Computed values

GaTeF in Pnnm, at 300 kelvin by r2SCAN+rVV10 → lattice thermal conductivity 1.9 W/(m K), isotopically pure lattice thermal conductivity 1.9 W/(m K), lattice thermal conductivity in 100 nm grains 1.4 W/(m K), lattice thermal diffusivity 1.2 mm²/s, isochoric heat capacity 1.65 MJ/(m³ K), heat capacity weighted anharmonic linewidth percent of frequency 3.2
MoWSe₂S₂ in P3m1, at 300 kelvin by r2SCAN+rVV10 → lattice thermal conductivity 54 W/(m K), isotopically pure lattice thermal conductivity 64 W/(m K), lattice thermal conductivity in 100 nm grains 20 W/(m K), lattice thermal diffusivity 29 mm²/s, isochoric heat capacity 1.89 MJ/(m³ K), heat capacity weighted anharmonic linewidth percent of frequency 0.21
Ba2ZnSbN in P21/m, at 600 K by r2SCAN+rVV10 → lattice thermal conductivity 1.1 W/(m K), isotopically pure lattice thermal conductivity 1.1 W/(m K), lattice thermal conductivity in 100 nm grains 0.93 W/(m K), lattice thermal diffusivity 0.78 mm²/s, isochoric heat capacity 1.44 MJ/(m³ K), heat capacity weighted anharmonic linewidth percent of frequency 5.9
Bi2CuPtO6 in P21/c, at 300 K by r2SCAN meta-GGA → lattice thermal conductivity (a) 7.4 W/(m K), lattice thermal conductivity (b) 5.5 W/(m K), lattice thermal conductivity (c) 4.9 W/(m K)
ilmenite-type SnMnO₃, at 300 kelvin by r2SCAN+U → lattice thermal conductivity (a) 9.3 W/(m K), lattice thermal conductivity (b) 9.3 W/(m K), lattice thermal conductivity (c) 6.9 W/(m K)
Sr2InRh3O8 in R3m, at 300 K by r2SCAN meta-GGA → lattice thermal conductivity (a) 3.2 W/(m K), lattice thermal conductivity (b) 3.2 W/(m K), lattice thermal conductivity (c) 1.3 W/(m K)
ordered Hf₀.₅Zr₀.₅O₂ in Cmmm, at 600 kelvin by r2SCAN meta-GGA → lattice thermal conductivity (a) 6.9 W/(m K), lattice thermal conductivity (b) 7.7 W/(m K), lattice thermal conductivity (c) 13 W/(m K)
MoMgO₄ in Cmcm, at 600 kelvin by r2SCAN meta-GGA → lattice thermal conductivity 3.9 W/(m K), isotopically pure lattice thermal conductivity 4.0 W/(m K), lattice thermal conductivity in 100 nm grains 3.3 W/(m K), lattice thermal diffusivity 1.4 mm²/s, isochoric heat capacity 2.86 MJ/(m³ K), heat capacity weighted anharmonic linewidth percent of frequency 3.9